{"formula": "Ba2N", "sg": "P-3m1", "xc": "r²SCAN", "total magnetic moment per atom [μB per atom]": 0.00}
{"formula": "HfNbWMo3", "sg": "P4mm", "xc": "r²SCAN", "total magnetic moment per atom [μB per atom]": 0.00}
{"formula": "TiNiBa2O5", "sg": "No. 123", "xc": "r2SCAN+rVV10", "total magnetic moment per atom [μB per atom]": 0.22}
{"formula": "Pd2BiI2", "sg": "No. 160", "xc": "GGA-PBE", "total magnetic moment per atom [μB per atom]": 0.00}